Calculated properties

Compound; System; Theory; Seebeck coefficient at 900 K (doping 1e+18 per cm³) [μV/K]; Seebeck coefficient at 900 K (doping 1e+19 per cm³) [μV/K]; Seebeck coefficient at 900 K (doping 1e+20 per cm³) [μV/K]
alpha-CsSnBr3; electrons as charge carriers; HSE06 + SOC; -147; -265; -151